## (10-11)-oriented Ag2Cu3 surface (R-3m), t_film = 9.4 Å
r2SCAN+D4 results
work function Φ: 4.3 eV

## ScHf2Zr4 (R-3m), (0001) surface, 17.9 Å film
r2SCAN+SOC results
work function Φ: 4.4 eV

## (110)-oriented Hf2Zr2VN5 surface (C2/m), t_film = 11.9 Å
r2SCAN results
remark: doubtful
work function Φ: 3.8 eV

## (101)-oriented Sc3Ru2Al surface (P4/mmm), t_film = 9.2 Å
r2SCAN+SOC results
work function Φ: 3.6 eV

## MgNi2H3 (Cmce), (110) surface, 4.0 Å film
r2SCAN+rVV10 results
work function Φ: 3.5 eV

## YCu4Al2 (I4/mmm), (101) surface, 4.0 Å film
vdW-DF3-opt2 results
work function Φ: 4.8 eV

## GeSSe, selenium-site arsenic in a sheet, dopant: As, 8.33%
LDA results
remark: doubtful
work function Φ: 4.5 eV

## Ta5W4Zn, thin (101)-oriented layer, slab thickness ca. 13 Å, Miller indices {510} in the underlying cubic lattice, V substitution at the outermost Ta positions
HSE06 results
remark: doubtful
work function Φ: 3.8 eV